Relaxed structures from a DFT study of In2O3 (Ia-3); bixbyite-type structure, in shear on (011) along [100]

They can include metastable forms, forms that only their symmetry keeps from distorting, and reference structures, such as a clean host or a free molecule. Many lattices were held, and may come from another functional.

The crystal (In2O3), relaxed in r2SCAN with the lattice free:
{"group": "Ia-3", "cell": {"a": 10.159}, "sites": [["In", "8b", 0.25, 0.25, 0.25], ["In", "24d", 0, 0.25, 0.4661], ["O", "48e", 0.1099, 0.1547, 0.6178]]}

The crystal (In2O3), relaxed in r2SCAN with its shear strain held at 1.4% and its other strains free:
{"group": "P-1", "cell": {"a": 8.74, "b": 8.798, "c": 8.798, "alpha": 109.47, "beta": 109.2, "gamma": 109.2}, "sites": [["In", "1b", 0, 0, 0.5], ["In", "1c", 0, 0.5, 0], ["In", "1d", 0.5, 0, 0], ["In", "1h", 0.5, 0.5, 0.5], ["In", "2i", 0.0333, 0.7838, 0.7502], ["In", "2i", 0.2172, 0.2504, 0.9663], ["In", "2i", 0.2486, 0.4657, 0.7151], ["In", "2i", 0.2501, 0.9659, 0.2163], ["In", "2i", 0.285, 0.7509, 0.5347], ["In", "2i", 0.4655, 0.7152, 0.2495], ["O", "2i", 0.0077, 0.2722, 0.0443], ["O", "2i", 0.0368, 0.7647, 0.4924], ["O", "2i", 0.0439, 0.0074, 0.272], ["O", "2i", 0.2266, 0.7346, 0.2718], ["O", "2i", 0.2268, 0.4633, 0.4547], ["O", "2i", 0.2363, 0.5083, 0.9633], ["O", "2i", 0.2654, 0.7284, 0.773], ["O", "2i", 0.2714, 0.2272, 0.7345], ["O", "2i", 0.2716, 0.0444, 0.008], ["O", "2i", 0.4543, 0.2274, 0.4629], ["O", "2i", 0.4632, 0.4549, 0.2276], ["O", "2i", 0.4917, 0.0371, 0.7646]]}

The crystal (In2O3), relaxed in r2SCAN with its shear strain held at 3.5% and its other strains free:
{"group": "P-1", "cell": {"a": 8.655, "b": 8.799, "c": 8.799, "alpha": 109.49, "beta": 108.78, "gamma": 108.78}, "sites": [["In", "1b", 0, 0, 0.5], ["In", "1c", 0, 0.5, 0], ["In", "1d", 0.5, 0, 0], ["In", "1h", 0.5, 0.5, 0.5], ["In", "2i", 0.0323, 0.7836, 0.7505], ["In", "2i", 0.2189, 0.2509, 0.9666], ["In", "2i", 0.2465, 0.4651, 0.7137], ["In", "2i", 0.2502, 0.9657, 0.2166], ["In", "2i", 0.2865, 0.7521, 0.5357], ["In", "2i", 0.4647, 0.714, 0.2487], ["O", "2i", 0.0072, 0.2719, 0.0435], ["O", "2i", 0.0366, 0.7647, 0.4927], ["O", "2i", 0.0425, 0.0066, 0.2713], ["O", "2i", 0.2252, 0.7334, 0.2711], ["O", "2i", 0.2255, 0.4636, 0.4542], ["O", "2i", 0.2378, 0.5087, 0.9635], ["O", "2i", 0.2667, 0.7295, 0.7739], ["O", "2i", 0.2701, 0.2266, 0.7331], ["O", "2i", 0.2702, 0.0439, 0.0081], ["O", "2i", 0.453, 0.2269, 0.4626], ["O", "2i", 0.4632, 0.4545, 0.2275], ["O", "2i", 0.4912, 0.0375, 0.7646]]}

The crystal (In2O3), relaxed in r2SCAN with its shear strain held at 7% and its other strains free:
{"group": "P-1", "cell": {"a": 8.519, "b": 8.8, "c": 8.801, "alpha": 109.53, "beta": 108.04, "gamma": 108.05}, "sites": [["In", "1b", 0, 0, 0.5], ["In", "1c", 0, 0.5, 0], ["In", "1d", 0.5, 0, 0], ["In", "1h", 0.5, 0.5, 0.5], ["In", "2i", 0.0303, 0.7829, 0.7506], ["In", "2i", 0.222, 0.252, 0.9674], ["In", "2i", 0.243, 0.4644, 0.7115], ["In", "2i", 0.2505, 0.9654, 0.2172], ["In", "2i", 0.2888, 0.7543, 0.5374], ["In", "2i", 0.4636, 0.7119, 0.2474], ["O", "2i", 0.0066, 0.2716, 0.0425], ["O", "2i", 0.0361, 0.7646, 0.4933], ["O", "2i", 0.0402, 0.0055, 0.2702], ["O", "2i", 0.223, 0.7318, 0.2702], ["O", "2i", 0.2234, 0.4643, 0.4534], ["O", "2i", 0.2405, 0.5096, 0.964], ["O", "2i", 0.2678, 0.226, 0.731], ["O", "2i", 0.2679, 0.0433, 0.0088], ["O", "2i", 0.2686, 0.7312, 0.7751], ["O", "2i", 0.4508, 0.2263, 0.4624], ["O", "2i", 0.4635, 0.454, 0.2274], ["O", "2i", 0.4901, 0.0384, 0.765]]}

The crystal (In2O3), relaxed in r2SCAN with its shear strain held at 10.5% and its other strains free:
{"group": "P-1", "cell": {"a": 8.389, "b": 8.803, "c": 8.803, "alpha": 109.6, "beta": 107.26, "gamma": 107.28}, "sites": [["In", "1b", 0, 0, 0.5], ["In", "1c", 0, 0.5, 0], ["In", "1d", 0.5, 0, 0], ["In", "1h", 0.5, 0.5, 0.5], ["In", "2i", 0.0278, 0.7818, 0.7504], ["In", "2i", 0.2254, 0.2534, 0.9685], ["In", "2i", 0.2397, 0.4639, 0.7097], ["In", "2i", 0.2508, 0.9651, 0.2177], ["In", "2i", 0.2907, 0.7562, 0.5388], ["In", "2i", 0.4629, 0.71, 0.2461], ["O", "2i", 0.0063, 0.2717, 0.042], ["O", "2i", 0.0352, 0.7643, 0.4937], ["O", "2i", 0.0379, 0.0048, 0.2693], ["O", "2i", 0.2209, 0.7308, 0.2695], ["O", "2i", 0.2216, 0.4654, 0.4531], ["O", "2i", 0.2433, 0.5105, 0.9647], ["O", "2i", 0.2655, 0.2257, 0.7294], ["O", "2i", 0.2659, 0.0433, 0.0101], ["O", "2i", 0.2701, 0.7328, 0.776], ["O", "2i", 0.4489, 0.2259, 0.4626], ["O", "2i", 0.464, 0.4538, 0.2275], ["O", "2i", 0.4889, 0.0393, 0.7655]]}

The crystal (In2O3), relaxed in r2SCAN with its shear strain held at 14% and its other strains free:
{"group": "P-1", "cell": {"a": 8.267, "b": 8.807, "c": 8.808, "alpha": 109.71, "beta": 106.42, "gamma": 106.46}, "sites": [["In", "1b", 0, 0, 0.5], ["In", "1c", 0, 0.5, 0], ["In", "1d", 0.5, 0, 0], ["In", "1h", 0.5, 0.5, 0.5], ["In", "2i", 0.0247, 0.7801, 0.7497], ["In", "2i", 0.2292, 0.2549, 0.9699], ["In", "2i", 0.2365, 0.4636, 0.7081], ["In", "2i", 0.2512, 0.9647, 0.2183], ["In", "2i", 0.2924, 0.7582, 0.5403], ["In", "2i", 0.4623, 0.7082, 0.2448], ["O", "2i", 0.0064, 0.2723, 0.0418], ["O", "2i", 0.034, 0.7637, 0.4938], ["O", "2i", 0.0356, 0.0046, 0.2686], ["O", "2i", 0.2191, 0.7304, 0.2691], ["O", "2i", 0.2199, 0.4668, 0.4532], ["O", "2i", 0.2462, 0.5114, 0.9653], ["O", "2i", 0.2633, 0.2257, 0.7281], ["O", "2i", 0.2642, 0.0438, 0.0121], ["O", "2i", 0.2713, 0.7341, 0.7767], ["O", "2i", 0.4471, 0.2258, 0.4631], ["O", "2i", 0.4648, 0.4538, 0.2278], ["O", "2i", 0.4877, 0.0405, 0.7664]]}

The crystal (In2O3), relaxed in r2SCAN with its shear strain held at 17.5% and its other strains free:
{"group": "P-1", "cell": {"a": 8.162, "b": 8.807, "c": 8.812, "alpha": 109.8, "beta": 105.54, "gamma": 105.59}, "sites": [["In", "1b", 0, 0, 0.5], ["In", "1c", 0, 0.5, 0], ["In", "1d", 0.5, 0, 0], ["In", "1h", 0.5, 0.5, 0.5], ["In", "2i", 0.0194, 0.7761, 0.747], ["In", "2i", 0.2339, 0.4637, 0.7075], ["In", "2i", 0.2339, 0.2572, 0.9722], ["In", "2i", 0.2518, 0.9649, 0.2195], ["In", "2i", 0.2936, 0.7605, 0.542], ["In", "2i", 0.4622, 0.7068, 0.244], ["O", "2i", 0.0073, 0.2735, 0.0426], ["O", "2i", 0.032, 0.7622, 0.4928], ["O", "2i", 0.0335, 0.0052, 0.2681], ["O", "2i", 0.218, 0.7311, 0.2691], ["O", "2i", 0.2191, 0.4687, 0.4541], ["O", "2i", 0.2491, 0.5127, 0.9665], ["O", "2i", 0.2613, 0.2261, 0.7276], ["O", "2i", 0.2645, 0.0466, 0.0164], ["O", "2i", 0.2708, 0.7351, 0.7767], ["O", "2i", 0.4461, 0.2261, 0.464], ["O", "2i", 0.4659, 0.4542, 0.2284], ["O", "2i", 0.4865, 0.0418, 0.7675]]}

The crystal (In2O3), relaxed in r2SCAN with its shear strain held at 21% and its other strains free:
{"group": "P-1", "cell": {"a": 8.071, "b": 8.808, "c": 8.817, "alpha": 109.86, "beta": 104.62, "gamma": 104.7}, "sites": [["In", "1b", 0, 0, 0.5], ["In", "1c", 0, 0.5, 0], ["In", "1d", 0.5, 0, 0], ["In", "1h", 0.5, 0.5, 0.5], ["In", "2i", 0.0125, 0.7704, 0.7426], ["In", "2i", 0.2316, 0.464, 0.7074], ["In", "2i", 0.2387, 0.26, 0.9749], ["In", "2i", 0.2529, 0.9659, 0.221], ["In", "2i", 0.2945, 0.763, 0.5435], ["In", "2i", 0.4623, 0.7058, 0.2431], ["O", "2i", 0.0087, 0.275, 0.044], ["O", "2i", 0.0298, 0.7605, 0.4912], ["O", "2i", 0.0316, 0.0066, 0.268], ["O", "2i", 0.2174, 0.7327, 0.2694], ["O", "2i", 0.2189, 0.4713, 0.4557], ["O", "2i", 0.2519, 0.5141, 0.9678], ["O", "2i", 0.2596, 0.2269, 0.7279], ["O", "2i", 0.2664, 0.0511, 0.0223], ["O", "2i", 0.2691, 0.7358, 0.7762], ["O", "2i", 0.4455, 0.2266, 0.4654], ["O", "2i", 0.4674, 0.4551, 0.2293], ["O", "2i", 0.4851, 0.0428, 0.7685]]}

The crystal (In2O3), relaxed in r2SCAN with its shear strain held at 22.75% and its other strains free:
{"group": "P-1", "cell": {"a": 8.045, "b": 8.802, "c": 8.813, "alpha": 109.83, "beta": 104.13, "gamma": 104.22}, "sites": [["In", "1b", 0, 0, 0.5], ["In", "1c", 0, 0.5, 0], ["In", "1d", 0.5, 0, 0], ["In", "1h", 0.5, 0.5, 0.5], ["In", "2i", 0.0081, 0.7662, 0.7392], ["In", "2i", 0.2313, 0.4646, 0.7081], ["In", "2i", 0.2415, 0.2621, 0.9771], ["In", "2i", 0.2557, 0.9694, 0.2248], ["In", "2i", 0.2945, 0.7643, 0.5442], ["In", "2i", 0.4627, 0.706, 0.2428], ["O", "2i", 0.0111, 0.2774, 0.0464], ["O", "2i", 0.0279, 0.7588, 0.4896], ["O", "2i", 0.0312, 0.0081, 0.2681], ["O", "2i", 0.2185, 0.7356, 0.2707], ["O", "2i", 0.2196, 0.473, 0.4571], ["O", "2i", 0.2534, 0.5155, 0.9691], ["O", "2i", 0.259, 0.2276, 0.7289], ["O", "2i", 0.2675, 0.7361, 0.7758], ["O", "2i", 0.2691, 0.0548, 0.0271], ["O", "2i", 0.4457, 0.2271, 0.4663], ["O", "2i", 0.4685, 0.456, 0.2299], ["O", "2i", 0.4832, 0.0422, 0.768]]}

The crystal (In2O3), relaxed in r2SCAN with its shear strain held at 28% and its other strains free:
{"group": "P-1", "cell": {"a": 8.099, "b": 8.773, "c": 8.775, "alpha": 109.7, "beta": 102.45, "gamma": 102.52}, "sites": [["In", "1b", 0, 0, 0.5], ["In", "1c", 0, 0.5, 0], ["In", "1d", 0.5, 0, 0], ["In", "1h", 0.5, 0.5, 0.5], ["In", "2i", 0.0081, 0.2761, 0.2494], ["In", "2i", 0.2333, 0.7132, 0.4681], ["In", "2i", 0.2576, 0.9924, 0.2766], ["In", "2i", 0.279, 0.2528, 0.9976], ["In", "2i", 0.2884, 0.5438, 0.7657], ["In", "2i", 0.4649, 0.2407, 0.7099], ["O", "2i", 0.019, 0.479, 0.7496], ["O", "2i", 0.0338, 0.0667, 0.2987], ["O", "2i", 0.0386, 0.2731, 0.0164], ["O", "2i", 0.2262, 0.4632, 0.4777], ["O", "2i", 0.235, 0.2855, 0.7608], ["O", "2i", 0.2559, 0.7719, 0.7357], ["O", "2i", 0.2572, 0.9773, 0.5265], ["O", "2i", 0.2614, 0.7385, 0.2334], ["O", "2i", 0.2828, 0.0464, 0.0707], ["O", "2i", 0.4531, 0.4725, 0.2339], ["O", "2i", 0.4731, 0.7646, 0.0359], ["O", "2i", 0.475, 0.2311, 0.4612]]}

The crystal (In2O3), relaxed in r2SCAN with its shear strain held at 24.5% and its other strains free:
{"group": "P-1", "cell": {"a": 8.04, "b": 8.792, "c": 8.802, "alpha": 109.79, "beta": 103.6, "gamma": 103.69}, "sites": [["In", "1b", 0, 0, 0.5], ["In", "1c", 0, 0.5, 0], ["In", "1d", 0.5, 0, 0], ["In", "1h", 0.5, 0.5, 0.5], ["In", "2i", 0.0034, 0.7615, 0.7352], ["In", "2i", 0.2317, 0.4655, 0.7093], ["In", "2i", 0.2451, 0.2651, 0.9806], ["In", "2i", 0.263, 0.9781, 0.2339], ["In", "2i", 0.2927, 0.7647, 0.5437], ["In", "2i", 0.4629, 0.7065, 0.2414], ["O", "2i", 0.0172, 0.2833, 0.052], ["O", "2i", 0.0251, 0.7563, 0.487], ["O", "2i", 0.0318, 0.0098, 0.2685], ["O", "2i", 0.2212, 0.4747, 0.4588], ["O", "2i", 0.2218, 0.7417, 0.2734], ["O", "2i", 0.2549, 0.5179, 0.9709], ["O", "2i", 0.2591, 0.2287, 0.7308], ["O", "2i", 0.2651, 0.7363, 0.7748], ["O", "2i", 0.2727, 0.0591, 0.0332], ["O", "2i", 0.4472, 0.2281, 0.4681], ["O", "2i", 0.47, 0.4575, 0.2307], ["O", "2i", 0.4799, 0.0406, 0.7669]]}

The crystal (In2O3), relaxed in PBEsol with its shear strain held at 1.4% and its other strains free:
{"group": "P-1", "cell": {"a": 8.741, "b": 8.798, "c": 8.798, "alpha": 109.47, "beta": 109.2, "gamma": 109.2}, "sites": [["In", "1b", 0, 0, 0.5], ["In", "1c", 0, 0.5, 0], ["In", "1d", 0.5, 0, 0], ["In", "1h", 0.5, 0.5, 0.5], ["In", "2i", 0.0334, 0.7502, 0.7839], ["In", "2i", 0.2171, 0.9662, 0.2503], ["In", "2i", 0.2486, 0.715, 0.4656], ["In", "2i", 0.2501, 0.2162, 0.9658], ["In", "2i", 0.2851, 0.5348, 0.7509], ["In", "2i", 0.4654, 0.2495, 0.7151], ["O", "2i", 0.0074, 0.0439, 0.272], ["O", "2i", 0.0367, 0.4925, 0.7646], ["O", "2i", 0.0436, 0.2718, 0.0072], ["O", "2i", 0.2266, 0.2717, 0.7345], ["O", "2i", 0.2269, 0.455, 0.4634], ["O", "2i", 0.2364, 0.9634, 0.5081], ["O", "2i", 0.2655, 0.773, 0.7286], ["O", "2i", 0.2713, 0.7344, 0.2272], ["O", "2i", 0.2714, 0.0078, 0.0441], ["O", "2i", 0.4545, 0.463, 0.2275], ["O", "2i", 0.4632, 0.2277, 0.4551], ["O", "2i", 0.4918, 0.7646, 0.037]]}

The crystal (In2O3), relaxed in PBEsol with its shear strain held at 3.5% and its other strains free:
{"group": "P-1", "cell": {"a": 8.655, "b": 8.799, "c": 8.799, "alpha": 109.49, "beta": 108.78, "gamma": 108.78}, "sites": [["In", "1b", 0, 0, 0.5], ["In", "1c", 0, 0.5, 0], ["In", "1d", 0.5, 0, 0], ["In", "1h", 0.5, 0.5, 0.5], ["In", "2i", 0.0324, 0.7505, 0.7837], ["In", "2i", 0.2188, 0.9665, 0.2509], ["In", "2i", 0.2465, 0.7136, 0.465], ["In", "2i", 0.2502, 0.2165, 0.9656], ["In", "2i", 0.2866, 0.5359, 0.7522], ["In", "2i", 0.4646, 0.2487, 0.7138], ["O", "2i", 0.0069, 0.0431, 0.2716], ["O", "2i", 0.0365, 0.4929, 0.7647], ["O", "2i", 0.0421, 0.271, 0.0063], ["O", "2i", 0.2252, 0.271, 0.7333], ["O", "2i", 0.2256, 0.4544, 0.4636], ["O", "2i", 0.2379, 0.9637, 0.5086], ["O", "2i", 0.2669, 0.7738, 0.7297], ["O", "2i", 0.2699, 0.0078, 0.0435], ["O", "2i", 0.2699, 0.733, 0.2267], ["O", "2i", 0.4531, 0.4627, 0.227], ["O", "2i", 0.4632, 0.2276, 0.4547], ["O", "2i", 0.4912, 0.7646, 0.0374]]}

The crystal (In2O3), relaxed in PBEsol with its shear strain held at 7% and its other strains free:
{"group": "P-1", "cell": {"a": 8.518, "b": 8.8, "c": 8.8, "alpha": 109.53, "beta": 108.04, "gamma": 108.05}, "sites": [["In", "1b", 0, 0, 0.5], ["In", "1c", 0, 0.5, 0], ["In", "1d", 0.5, 0, 0], ["In", "1h", 0.5, 0.5, 0.5], ["In", "2i", 0.0304, 0.7829, 0.7506], ["In", "2i", 0.2219, 0.252, 0.9674], ["In", "2i", 0.2431, 0.4643, 0.7115], ["In", "2i", 0.2505, 0.9652, 0.2171], ["In", "2i", 0.2889, 0.7542, 0.5375], ["In", "2i", 0.4635, 0.7118, 0.2474], ["O", "2i", 0.0062, 0.2713, 0.0421], ["O", "2i", 0.0358, 0.7645, 0.4933], ["O", "2i", 0.0397, 0.0052, 0.2699], ["O", "2i", 0.2228, 0.7317, 0.27], ["O", "2i", 0.2235, 0.4644, 0.4537], ["O", "2i", 0.2406, 0.5094, 0.9643], ["O", "2i", 0.2675, 0.0427, 0.0083], ["O", "2i", 0.2676, 0.226, 0.7309], ["O", "2i", 0.2689, 0.7314, 0.7751], ["O", "2i", 0.4508, 0.2263, 0.4625], ["O", "2i", 0.4634, 0.4541, 0.2274], ["O", "2i", 0.49, 0.0382, 0.7648]]}

The crystal (In2O3), relaxed in PBEsol with its shear strain held at 10.5% and its other strains free:
{"group": "P-1", "cell": {"a": 8.389, "b": 8.802, "c": 8.802, "alpha": 109.6, "beta": 107.26, "gamma": 107.27}, "sites": [["In", "1b", 0, 0, 0.5], ["In", "1c", 0, 0.5, 0], ["In", "1d", 0.5, 0, 0], ["In", "1h", 0.5, 0.5, 0.5], ["In", "2i", 0.0279, 0.7816, 0.7504], ["In", "2i", 0.2254, 0.2533, 0.9685], ["In", "2i", 0.2399, 0.4638, 0.7097], ["In", "2i", 0.2508, 0.9649, 0.2178], ["In", "2i", 0.2909, 0.7563, 0.539], ["In", "2i", 0.4627, 0.71, 0.2462], ["O", "2i", 0.0058, 0.2713, 0.0414], ["O", "2i", 0.0349, 0.7642, 0.4936], ["O", "2i", 0.0373, 0.0045, 0.269], ["O", "2i", 0.2206, 0.7307, 0.2693], ["O", "2i", 0.2216, 0.4655, 0.4534], ["O", "2i", 0.2434, 0.5104, 0.9649], ["O", "2i", 0.2653, 0.2256, 0.7293], ["O", "2i", 0.2654, 0.0426, 0.0095], ["O", "2i", 0.2704, 0.7329, 0.7761], ["O", "2i", 0.4488, 0.226, 0.4627], ["O", "2i", 0.4639, 0.4538, 0.2275], ["O", "2i", 0.4888, 0.039, 0.7653]]}

The crystal (In2O3), relaxed in PBEsol with its shear strain held at 14% and its other strains free:
{"group": "P-1", "cell": {"a": 8.269, "b": 8.804, "c": 8.806, "alpha": 109.68, "beta": 106.43, "gamma": 106.46}, "sites": [["In", "1b", 0, 0, 0.5], ["In", "1c", 0, 0.5, 0], ["In", "1d", 0.5, 0, 0], ["In", "1h", 0.5, 0.5, 0.5], ["In", "2i", 0.0248, 0.7797, 0.7495], ["In", "2i", 0.2292, 0.2548, 0.97], ["In", "2i", 0.2368, 0.4635, 0.7082], ["In", "2i", 0.2512, 0.9648, 0.2185], ["In", "2i", 0.2926, 0.7582, 0.5405], ["In", "2i", 0.4621, 0.7081, 0.245], ["O", "2i", 0.0057, 0.2717, 0.0412], ["O", "2i", 0.0336, 0.7635, 0.4935], ["O", "2i", 0.035, 0.0042, 0.2682], ["O", "2i", 0.2188, 0.7303, 0.2688], ["O", "2i", 0.2199, 0.4668, 0.4535], ["O", "2i", 0.2463, 0.5112, 0.9656], ["O", "2i", 0.2631, 0.2255, 0.728], ["O", "2i", 0.2637, 0.043, 0.0114], ["O", "2i", 0.2714, 0.7341, 0.7767], ["O", "2i", 0.447, 0.2259, 0.4633], ["O", "2i", 0.4646, 0.4537, 0.2277], ["O", "2i", 0.4875, 0.04, 0.766]]}

The crystal (In2O3), relaxed in PBEsol with its shear strain held at 17.5% and its other strains free:
{"group": "P-1", "cell": {"a": 8.16, "b": 8.807, "c": 8.81, "alpha": 109.77, "beta": 105.55, "gamma": 105.6}, "sites": [["In", "1b", 0, 0, 0.5], ["In", "1c", 0, 0.5, 0], ["In", "1d", 0.5, 0, 0], ["In", "1h", 0.5, 0.5, 0.5], ["In", "2i", 0.0204, 0.7766, 0.7475], ["In", "2i", 0.2334, 0.2568, 0.9719], ["In", "2i", 0.2341, 0.4635, 0.7074], ["In", "2i", 0.2517, 0.9648, 0.2193], ["In", "2i", 0.2939, 0.7602, 0.5419], ["In", "2i", 0.4619, 0.7066, 0.244], ["O", "2i", 0.006, 0.2724, 0.0415], ["O", "2i", 0.032, 0.7624, 0.493], ["O", "2i", 0.0326, 0.0045, 0.2676], ["O", "2i", 0.2173, 0.7306, 0.2686], ["O", "2i", 0.2187, 0.4685, 0.4541], ["O", "2i", 0.2492, 0.5122, 0.9665], ["O", "2i", 0.261, 0.2258, 0.7273], ["O", "2i", 0.2629, 0.0447, 0.0144], ["O", "2i", 0.2716, 0.7351, 0.7769], ["O", "2i", 0.4457, 0.2261, 0.4642], ["O", "2i", 0.4656, 0.454, 0.2282], ["O", "2i", 0.4862, 0.0412, 0.767]]}

The crystal (In2O3), relaxed in PBEsol with its shear strain held at 21% and its other strains free:
{"group": "P-1", "cell": {"a": 8.073, "b": 8.804, "c": 8.812, "alpha": 109.81, "beta": 104.63, "gamma": 104.71}, "sites": [["In", "1b", 0, 0, 0.5], ["In", "1c", 0, 0.5, 0], ["In", "1d", 0.5, 0, 0], ["In", "1h", 0.5, 0.5, 0.5], ["In", "2i", 0.0134, 0.7708, 0.7431], ["In", "2i", 0.2322, 0.464, 0.7075], ["In", "2i", 0.2382, 0.2596, 0.9747], ["In", "2i", 0.2526, 0.9657, 0.2209], ["In", "2i", 0.2948, 0.7627, 0.5436], ["In", "2i", 0.4621, 0.7057, 0.2433], ["O", "2i", 0.0072, 0.2737, 0.0427], ["O", "2i", 0.0296, 0.7605, 0.4912], ["O", "2i", 0.0306, 0.0058, 0.2673], ["O", "2i", 0.2166, 0.7321, 0.2689], ["O", "2i", 0.2184, 0.4709, 0.4557], ["O", "2i", 0.252, 0.5136, 0.968], ["O", "2i", 0.2593, 0.2265, 0.7275], ["O", "2i", 0.265, 0.0491, 0.0202], ["O", "2i", 0.2699, 0.7358, 0.7764], ["O", "2i", 0.4453, 0.2268, 0.4656], ["O", "2i", 0.467, 0.4547, 0.229], ["O", "2i", 0.4849, 0.0421, 0.7678]]}

The crystal (In2O3), relaxed in PBEsol with its shear strain held at 22.75% and its other strains free:
{"group": "P-1", "cell": {"a": 8.045, "b": 8.799, "c": 8.809, "alpha": 109.76, "beta": 104.16, "gamma": 104.24}, "sites": [["In", "1b", 0, 0, 0.5], ["In", "1c", 0, 0.5, 0], ["In", "1d", 0.5, 0, 0], ["In", "1h", 0.5, 0.5, 0.5], ["In", "2i", 0.0084, 0.766, 0.7391], ["In", "2i", 0.2318, 0.4647, 0.7083], ["In", "2i", 0.2416, 0.2621, 0.9774], ["In", "2i", 0.2554, 0.9694, 0.2248], ["In", "2i", 0.2949, 0.7645, 0.5445], ["In", "2i", 0.4626, 0.7061, 0.2432], ["O", "2i", 0.0097, 0.276, 0.045], ["O", "2i", 0.0276, 0.7587, 0.4893], ["O", "2i", 0.03, 0.0075, 0.2674], ["O", "2i", 0.2179, 0.7353, 0.2703], ["O", "2i", 0.2193, 0.4731, 0.4573], ["O", "2i", 0.2536, 0.5153, 0.9694], ["O", "2i", 0.2587, 0.2273, 0.7288], ["O", "2i", 0.2681, 0.7362, 0.7762], ["O", "2i", 0.2682, 0.0534, 0.0256], ["O", "2i", 0.4453, 0.2272, 0.4668], ["O", "2i", 0.4682, 0.4559, 0.2298], ["O", "2i", 0.4827, 0.0411, 0.7668]]}

The crystal (In2O3), relaxed in PBEsol with its shear strain held at 28% and its other strains free:
{"group": "P-1", "cell": {"a": 8.104, "b": 8.765, "c": 8.769, "alpha": 109.36, "beta": 102.57, "gamma": 102.63}, "sites": [["In", "1b", 0, 0, 0.5], ["In", "1c", 0, 0.5, 0], ["In", "1d", 0.5, 0, 0], ["In", "1h", 0.5, 0.5, 0.5], ["In", "2i", 0.0074, 0.2763, 0.2498], ["In", "2i", 0.2337, 0.7134, 0.4679], ["In", "2i", 0.2581, 0.9936, 0.2774], ["In", "2i", 0.2792, 0.2535, 0.9982], ["In", "2i", 0.2884, 0.543, 0.7651], ["In", "2i", 0.4648, 0.2408, 0.7105], ["O", "2i", 0.0189, 0.4788, 0.7501], ["O", "2i", 0.0319, 0.0646, 0.2958], ["O", "2i", 0.0382, 0.2729, 0.0165], ["O", "2i", 0.2259, 0.4635, 0.4779], ["O", "2i", 0.2329, 0.2828, 0.7585], ["O", "2i", 0.2566, 0.7719, 0.7355], ["O", "2i", 0.2571, 0.9771, 0.526], ["O", "2i", 0.2615, 0.7393, 0.2332], ["O", "2i", 0.2817, 0.0444, 0.0687], ["O", "2i", 0.4528, 0.473, 0.2335], ["O", "2i", 0.4723, 0.7624, 0.0341], ["O", "2i", 0.4748, 0.2316, 0.4615]]}

The crystal (In2O3), relaxed in PBEsol with its shear strain held at 26.25% and its other strains free:
{"group": "P-1", "cell": {"a": 8.056, "b": 8.775, "c": 8.783, "alpha": 109.63, "beta": 103.1, "gamma": 103.13}, "sites": [["In", "1b", 0, 0, 0.5], ["In", "1c", 0, 0.5, 0], ["In", "1d", 0.5, 0, 0], ["In", "1h", 0.5, 0.5, 0.5], ["In", "2i", 0.0016, 0.2441, 0.27], ["In", "2i", 0.2327, 0.4666, 0.711], ["In", "2i", 0.25, 0.2694, 0.9856], ["In", "2i", 0.271, 0.9884, 0.2443], ["In", "2i", 0.2912, 0.7656, 0.5438], ["In", "2i", 0.4633, 0.7077, 0.2407], ["O", "2i", 0.0217, 0.7534, 0.4832], ["O", "2i", 0.0234, 0.2889, 0.0576], ["O", "2i", 0.0327, 0.0117, 0.2689], ["O", "2i", 0.223, 0.4766, 0.461], ["O", "2i", 0.2262, 0.7495, 0.2774], ["O", "2i", 0.2566, 0.5212, 0.974], ["O", "2i", 0.2597, 0.2301, 0.7339], ["O", "2i", 0.262, 0.7363, 0.774], ["O", "2i", 0.276, 0.0624, 0.0381], ["O", "2i", 0.4494, 0.2308, 0.471], ["O", "2i", 0.4717, 0.4588, 0.2309], ["O", "2i", 0.4755, 0.0371, 0.764]]}

The crystal (In2O3), relaxed in PBEsol with its shear strain held at 24.5% and its other strains free:
{"group": "P-1", "cell": {"a": 8.036, "b": 8.787, "c": 8.798, "alpha": 109.73, "beta": 103.63, "gamma": 103.71}, "sites": [["In", "1b", 0, 0, 0.5], ["In", "1c", 0, 0.5, 0], ["In", "1d", 0.5, 0, 0], ["In", "1h", 0.5, 0.5, 0.5], ["In", "2i", 0.004, 0.7616, 0.7355], ["In", "2i", 0.232, 0.4655, 0.7093], ["In", "2i", 0.2448, 0.2647, 0.9805], ["In", "2i", 0.2623, 0.9777, 0.2336], ["In", "2i", 0.2933, 0.7649, 0.544], ["In", "2i", 0.4627, 0.7063, 0.2416], ["O", "2i", 0.0151, 0.2812, 0.05], ["O", "2i", 0.0249, 0.7564, 0.4869], ["O", "2i", 0.0303, 0.009, 0.2675], ["O", "2i", 0.2206, 0.7407, 0.2726], ["O", "2i", 0.2207, 0.4747, 0.4588], ["O", "2i", 0.2552, 0.5176, 0.9712], ["O", "2i", 0.2588, 0.2283, 0.7305], ["O", "2i", 0.2659, 0.7364, 0.7752], ["O", "2i", 0.2712, 0.0571, 0.0313], ["O", "2i", 0.4467, 0.2282, 0.4684], ["O", "2i", 0.4696, 0.457, 0.2304], ["O", "2i", 0.4796, 0.0399, 0.766]]}

The crystal (In2O3), relaxed in RPBE with the lattice free:
{"group": "Ia-3", "cell": {"a": 10.379}, "sites": [["In", "8a", 0, 0, 0], ["In", "24d", 0, 0.25, 0.2843], ["O", "48e", 0.0952, 0.1394, 0.6329]]}

The crystal (In2O3), relaxed in RPBE with its shear strain held at 1.4% and its other strains free:
{"group": "P-1", "cell": {"a": 8.93, "b": 8.989, "c": 8.989, "alpha": 109.47, "beta": 109.2, "gamma": 109.2}, "sites": [["In", "1b", 0, 0, 0.5], ["In", "1c", 0, 0.5, 0], ["In", "1d", 0.5, 0, 0], ["In", "1h", 0.5, 0.5, 0.5], ["In", "2i", 0.0338, 0.7501, 0.7842], ["In", "2i", 0.2166, 0.9659, 0.2503], ["In", "2i", 0.2488, 0.7149, 0.4653], ["In", "2i", 0.2501, 0.2158, 0.9656], ["In", "2i", 0.2852, 0.5349, 0.7507], ["In", "2i", 0.4651, 0.2495, 0.7149], ["O", "2i", 0.0063, 0.0437, 0.2715], ["O", "2i", 0.0377, 0.4938, 0.7657], ["O", "2i", 0.0435, 0.2715, 0.006], ["O", "2i", 0.227, 0.4555, 0.4623], ["O", "2i", 0.2274, 0.2718, 0.7338], ["O", "2i", 0.2351, 0.9623, 0.5065], ["O", "2i", 0.266, 0.7723, 0.7283], ["O", "2i", 0.2711, 0.0064, 0.0439], ["O", "2i", 0.2715, 0.7338, 0.2278], ["O", "2i", 0.4553, 0.4621, 0.2275], ["O", "2i", 0.4623, 0.2275, 0.4557], ["O", "2i", 0.4934, 0.7657, 0.038]]}
